Relaxed structures from a DFT study of the etch step (*Ge)2(*GeCl)SiCl + Cl(g) → (*Ge)2SiCl2 + *GeCl• (Cl• breaking the Si-Ge dimer bond, from the Si side; Ge in place of three of the site's Si neighbours) on Si(100)-(2×1), with one Cl on each dimer atom

They can include metastable forms and reference structures, such as a clean host or a free molecule. Learned potentials proposed many of the starting structures, and made any amorphous part.

A slab (Cl9Ge3H16Si53), relaxed in r2SCAN+rVV10 with the first 32 atoms held:
81
Lattice="10.8715 0 0 0 10.8715 0 0 0 27.5" pbc="T T F"
H 0.805 0.805 6.004
H 6.24 0.804 6
H 1.913 1.913 6.004
H 7.35 1.914 6
H 3.523 3.523 6.004
H 8.958 3.522 6
H 4.63 4.63 6.004
H 10.068 4.632 6
H 0.804 6.24 6
H 6.241 6.241 6.004
H 1.914 7.35 6
H 7.348 7.348 6.004
H 3.522 8.958 6
H 8.959 8.959 6.004
H 4.632 10.068 6
H 10.066 10.066 6.004
Si 0 0 6.927
Si 5.436 0 6.927
Si 2.718 2.718 6.927
Si 8.154 2.718 6.927
Si 0 5.436 6.927
Si 5.436 5.436 6.927
Si 2.718 8.154 6.927
Si 8.154 8.154 6.927
Si 4.077 1.359 8.286
Si 9.513 1.359 8.286
Si 1.359 4.077 8.286
Si 6.795 4.077 8.286
Si 4.077 6.795 8.286
Si 9.513 6.795 8.286
Si 1.359 9.513 8.286
Si 6.795 9.513 8.286
Si 8.123 0.027 9.647
Si 10.851 2.74 9.646
Si 2.704 5.444 9.649
Si 8.18 5.412 9.637
Si 0.024 8.125 9.638
Si 5.413 8.179 9.643
Si 2.737 10.863 9.639
Si 5.454 2.699 9.651
Si 1.364 1.37 10.931
Si 6.801 6.793 10.908
Si 9.507 9.51 10.903
Si 4.075 4.066 10.953
Si 6.793 1.367 11.096
Si 9.504 4.07 11.078
Si 1.355 6.776 11.071
Si 4.077 9.532 11.067
Si 10.864 0.002 12.223
Si 5.476 5.42 12.236
Si 8.152 8.158 12.231
Si 2.708 2.714 12.293
Si 2.702 8.168 12.43
Si 5.415 0.021 12.5
Si 8.183 2.706 12.514
Si 10.85 5.433 12.483
Si 9.649 1.299 13.734
Si 6.758 4.148 13.747
Ge 4.168 6.775 13.704
Si 9.43 6.857 13.717
Si 1.255 9.543 13.677
Si 6.884 9.48 13.699
Si 3.951 1.398 13.787
Ge 1.382 4.004 13.829
Si 10.352 8.642 14.925
Si 8.692 10.379 14.937
Si 2.182 0.354 14.99
Ge 4.915 3.245 15.014
Si 3.22 5.041 15.028
Si 7.653 5.959 14.96
Si 5.997 7.695 14.958
Si 0.718 2.273 15.412
Cl 9.851 2.735 16.482
Cl 2.902 10.357 16.71
Cl 2.793 5.912 16.834
Cl 8.103 5.587 16.929
Cl 5.577 8.153 16.91
Cl 10.829 8.169 16.867
Cl 8.11 10.724 16.874
Cl 2.045 2.733 17.025
Cl 5.617 2.701 16.987
